Simulation summary

crystal & case & functional & minimum interatomic separation between Y and C [angstrom] & interatomic distance d(Y-N) [angstrom] \\
\hline
gaseous YEt2(NH2)⁻ & doublet, rearranged, anion of: amidodiethylyttrium & ωB97X-D3(BJ) & 2.402 & 2.182 \\